First-principles data

1. AlIn7P3As2Sb3 (Pm, No. 6): PBEsol alloy formation enthalpy from the Pm parent compounds In8P3As2Sb3 and Al8P3As2Sb3 -0.355 meV/atom
2. Al5In3P3As2Sb3 (Pm): PBEsol alloy formation enthalpy from the Pm parent compounds In8P3As2Sb3 and Al8P3As2Sb3 13.88 meV/atom